Calculated properties

[LDA + Landauer transport] Mn substitutionals on Si sites at the (131) TB in C54 TiSi2, 1.37 solute atoms nm⁻², cell setting with a shortest and c longest (remark: the same calculation in r2SCAN missed its lab check on pure metals' clean boundaries; what a magnetic solute adds depends strongly on the functional; may not be converged): spin-up channel area-specific resistance = 3.80 fΩ m², spin-down areal resistance = 3.82 fΩ m²
[r2SCAN] amorphous multicomponent oxide with In, Ga and Zn cations in a mole ratio of 2:1:3, O atom (bonded to 2 In, 1 Ga and 1 Zn; 3.82 Å from the defect) at an O vacancy holding one H (charge -1; as H on metal; the missing O was bonded to 3 In; nearest metals In at 2.1 Å, In at 2.6 Å, In at 2.6 Å, Ga at 2.6 Å and Ga at 3.1 Å) (remark: such values missed their lab check; a learned potential made the glass; the structure isn't a minimum in HSE06; it may ionize in a larger cell; metals trap two of the electrons, and in HSE06 such forms are almost never as stable as charge +1): nuclear quadrupole coupling constant C_Q of ¹⁷O = 1.83 MHz, asymmetry η_Q of the quadrupole coupling tensor = 0.84
[r2SCAN] zircon-type hafnium silicate, diffusion of interstitial arsenic, path: the lowest for long-range travel, charge +3 (remark: a rival form or path lies close; not checked against measurements): activation energy for migration under hydrostatic strain, volume change -1.5% = 1.445 eV, activation energy for migration under hydrostatic strain, volume change +1.5% = 1.504 eV, migration barrier E_m (ε_biaxial = -2%, (001) plane) = 1.256 eV, migration barrier E_m (ε_biaxial = +2%, (001) plane) = 1.642 eV, migration energy at -1% strain under uniaxial stress along [100], most favorable orientation = 1.411 eV, migration energy at +1% strain under uniaxial stress along [100], most favorable orientation = 1.495 eV
[r2SCAN] amorphous In-Ga oxide (In:Ga = 3:1), In atom (bonded to 6 O; to 5 O without the defect; 3.23 Å from the defect) at interstitial H (charge -1; as a hydroxyl; nearest metals In at 2.5 Å, In at 2.5 Å, In at 2.6 Å, In at 2.8 Å and In at 3.2 Å) (remark: such values missed their lab check, which had only other elements; a learned potential made the glass; metals trap two of the electrons, and in HSE06 such forms are almost never as stable as charge +1; includes a lasting rearrangement of the glass): ¹¹⁵In nuclear quadrupole coupling constant (C_Q) = -155 MHz, asymmetry η_Q of the quadrupole coupling tensor = 0.65
[r2SCAN+rVV10] wurtzite ZnS doped with 25% Ca on the cation sites, zero stress, one Zn36Ca12S48 special quasirandom structure (SQS): mass density = 3.543 g/cm³, effective polar phonon frequency (⊥ c) = 244 cm^-1, effective polar phonon frequency parallel to c = 223 cm^-1
[ωB97M-V//r2SCAN+rVV10] hydroxylated β-Ga2O3(010) with a terminal-OH coverage of 5.8 per nm² and a bridging-OH coverage of 5.8 per nm², reaction O-Ga(NMe2)2* + H2O → O-Ga(NMe2)(OH)* + HNMe2 (co-reactant's ligand exchange; following O-H* + Ga(NMe2)3 → O-Ga(NMe2)2* + HNMe2; the grafted Ga is bonded to one O and one OH of the surface), 1.37 nm² surface cell (remark: r2SCAN+rVV10 missed its lab check on barriers; a higher saddle may lie on the way; the saddle covers only a later part of the step): activation energy with respect to the adsorbed reactant = 0.70 eV, E_TS relative to separated reactants = -0.19 eV
[r2SCAN with HSE06 band edges] cubic calcium fluoride, rhenium atom occupying a calcium lattice site (Re(Ca)) (remark: spin-orbit coupling matters here, and is left out; less sure for a partly filled d or f shell; an unsure finite-size correction; the host's gap may be too narrow): transition level ε(+2/+3) measured from the VBM = 2.89 eV, transition level ε(+2/+3) measured down from the CBM = 6.56 eV, transition level ε(-3/-2) measured from the VBM = 8.90 eV, transition level ε(-3/-2) measured down from the CBM = 0.55 eV, transition level ε(-4/-3) measured from the VBM = 9.14 eV, transition level ε(-4/-3) measured down from the CBM = 0.30 eV
[HSE06] h-boron nitride (space group P63/mmc, hexagonal), pair made of a magnesium atom occupying a boron lattice site and nitrogen on the boron site (Mg(B)–N(B)), charge state 0, C1 symmetry, experimental lattice parameters: minimum N-N bond distance at the defect site = 1.312 Å
[RPBE] Ag_1 on W(100) (remark: the same calculation in r2SCAN+rVV10 missed its lab check on metal adatoms): energy of adsorption from the free atom (negative for stable adsorption) = -2.548 eV
[r2SCAN+rVV10] antipolar orthorhombic (Pbca) Hf0.5Zr0.5O2 with Al on 12.5% of the cation sites and compensating vacancies on 3.12% of the O sites, clamped to the polar phase's (111) plane at -2% biaxial strain, in its own lowest orientation, one quasi-random Hf14Zr14Al4O62 cell (remark: not checked against measurements; the monoclinic phase is strongly distorted): energy with respect to the monoclinic-phase film = 9.9 meV per formula unit
[r2SCAN] C on Ga's site with added H near the interface of Al2O3 on cation-terminated In0.5Ga0.5As(001), d = 2.9 Å into In0.5Ga0.5As, measured from interface 1 (Al2O3 on the upper, cation-terminated (001) face of In0.5Ga0.5As) (remark: one site in one model; includes a wider rearrangement of the stack; the defect moves or rebonds away from this site; not checked against measurements): H binding energy (positive if bound) relative to interstitial H 7.3 Å into In0.5Ga0.5As, Fermi level at the In0.5Ga0.5As VBM = 1.84 eV, H trapping energy relative to the H interstitial 7.3 Å into In0.5Ga0.5As (positive = bound), E_F at the gap center of In0.5Ga0.5As = 2.03 eV, hydrogen binding energy (> 0 if bound) relative to the interstitial 7.3 Å within In0.5Ga0.5As, E_F at the CBM of In0.5Ga0.5As = 2.22 eV
[r2SCAN] dimolybdenum carbide (space group Pbcn, orthorhombic), O trapped at a vacancy of C, nearest neighbors of O: 6 Mo (remark: not checked against measurements; the lowest interstitial has a host atom off its site, which may take a high barrier to reach; in the undisturbed crystal it would dissolve less, bind to vacancies more strongly and perhaps move faster): interstitial O–vacancy binding energy without zero-point correction (positive = attractive) = 1.32 eV, vacancy trapping energy of interstitial oxygen with zero-point correction (positive when trapping is favorable) = 1.36 eV
[DD-r2SCAN] m-hafnium oxide, pair made of a carbon atom occupying an oxygen lattice site and an indium atom occupying a hafnium lattice site (C(O)–In(Hf)), lowest-energy structure taken separately for each charge (remark: the pair may not be bound; not checked against measurements): relaxation volume of the defect with charge -3, electron chemical potential at the VBM = 17.9 Å^3, relaxation volume for q = -3, E_F at the CBM = 14.1 Å^3, strain derivative of the defect formation energy, dE_f/dε, for biaxial tension in the (001) plane, q = -3, E_F at the VBM = -257 meV/%, linear coefficient of E_f(ε) for uniaxial stress in the [100] direction, ε > 0 in tension, charge state -3, ε_F at the VBM = -237 meV/%
[r2SCAN] K_i in amorphous MoN, relaxed from the largest voids, site-averaged (remark: not checked against measurements; a learned potential made the glass; the glass settled further at some sites; an estimate, as the glass settled further at some sites): heat of solution relative to bulk K = 2.10 eV
[HSE06 on r2SCAN geometries] Ga-Zn-O in the amorphous phase (Ga:Zn at. ratio 2:1), Zn atom (bonded to 4 O; 3.63 Å from the defect) at an O vacancy holding one H (charge +1; as H on metal; the missing O was bonded to 2 Ga and 1 Zn; nearest metals Ga at 1.8 Å, Zn at 2.1 Å, Ga at 2.7 Å, Ga at 3.6 Å and Ga at 3.6 Å) (remark: such values missed their lab check; a learned potential made the glass): ⁶⁷Zn NMR quadrupolar coupling parameter C_Q = 8.6 MHz
[G0W0@ωB97X-D3(BJ)//ωB97X-D3(BJ)] gaseous In(NH2)3, name: triamidoindium (remark: not checked against measurements): negative of the energy of occupied level 2 relative to vacuum, counted from the highest, degenerate levels grouped = 10.2 eV, negative of the energy of occupied level 3 relative to vacuum, counted from the highest, degenerate levels grouped = 12.0 eV, negative of the energy of occupied level 4 relative to vacuum, counted from the highest, degenerate levels grouped = 14.7 eV, negative of the energy of occupied level 5 relative to vacuum, counted from the highest, degenerate levels grouped = 15.9 eV, negative of the energy of occupied level 6 relative to vacuum, counted from the highest, degenerate levels grouped = 23.7 eV, negative of the energy of occupied level 7 relative to vacuum, counted from the highest, degenerate levels grouped = 24.2 eV
[r2SCAN on r2SCAN+rVV10 geometries] uncovered (100) face of copper, adsorbed product of the step SiH2Cl2 → SiH2Cl* + Cl*, adsorbed at a surface density of 0.99 × 10¹⁴ per cm² (remark: the product may have lower forms): post-adsorption work function φ = 4.89 eV
[r2SCAN] germanium telluride (space group R3m, rhombohedral), polar rhombohedral, tensile loading along [10-11] with the other five stress components relaxed: lateral strain ε_lat parallel to [-12-10] at 13.8% axial extension = -4.2 %, lateral strain ε_lat parallel to [-12-10] at 15% axial extension = -4.3 %, lateral strain ε_lat parallel to [-12-10] at 17.5% axial extension = -4.4 %
[transition-state theory with Eckart tunneling on PW6B95-D3(BJ)//ωB97X-D3(BJ) (ωB97X-V for some structures)] gas-phase reaction MoO2Br2 + Si(OH)3(Si(OH)3) → MoO2(Si(OH)3)Br + SiBr(OH)3, second reactant: a molecular model of an oxygen vacancy, which is an Si-Si bond; surface modeled: silica (remark: not checked against measurements; another of the model's groups binds in the highest saddle, which may lie too low; a far lower saddle may exist; another path may be far faster): log₁₀ of the rate coefficient in cm³ molecule⁻¹ s⁻¹ at 100 °C in the high-pressure limit = -27.7, log₁₀ of the rate coefficient in cm³ molecule⁻¹ s⁻¹ at 200 °C in the high-pressure limit = -25.5, log₁₀ of the rate coefficient in cm³ molecule⁻¹ s⁻¹ at 300 °C in the high-pressure limit = -24.1, log₁₀ of the rate coefficient in cm³ molecule⁻¹ s⁻¹ at 400 °C in the high-pressure limit = -23.0
[r2SCAN] HfN (space group Fm-3m), He trapped at a vacancy of Hf, He next to 6 N: Bader charge on He = -0.06 e, QTAIM atomic basin volume of He = 5.5 Å^3
[transition-state theory with Eckart tunneling on ωB97M-V//ωB97X-D3(BJ)] the gas-phase insertion SiF4 + GeH2 → GeH2FSiF3 (remark: this method missed its lab check on rates; may be far slower at low pressure): log₁₀ reaction probability per collision (100 °C, high-pressure limit) = -10.1, log₁₀ reaction probability per collision (200 °C, high-pressure limit) = -8.7, log₁₀ reaction probability per collision (300 °C, high-pressure limit) = -7.8, log₁₀ reaction probability per collision (400 °C, high-pressure limit) = -7.1
[DD-r2SCAN] HZO (space group Pc, monoclinic), pair made of a magnesium atom occupying a hafnium lattice site and an oxygen vacancy (Mg(Hf)–V(O)), O site, 2 Hf + 2 Zr neighbours at a mean 2.19 Å, net moment 1 μB at charge -1 and 0 μB at charge -2, metastable form at charge -1 (remark: the host also self-traps holes; such values missed their lab check): PL FWHM (0 K, hole capture, initial charge -2) = 0.50 eV
[r2SCAN] Si-doped GaAlAs2 (P-4m2, 6.25% of Al sites substituted, 6.8×10²⁰ cm⁻³), ordered alloy phase, periodic dopants in the neutral charge state, undoped r2SCAN lattice vectors, spin-orbit effects omitted (remark: not checked against measurements; the sampled k-points may miss some valleys): Fermi level position with respect to the conduction band edge (E_F − E_c) = 0.423 eV
[r2SCAN] Al3Sc (space group Pm-3m), L12 structure, under a constant hydrostatic tension of 2 GPa, in tension along [100], other stresses relaxed, stress and strain counted from the hydrostatic state: lowest phonon frequency at 10% tensile strain (small-supercell wavevectors, translational modes excluded, negative if imaginary) = 2.43 THz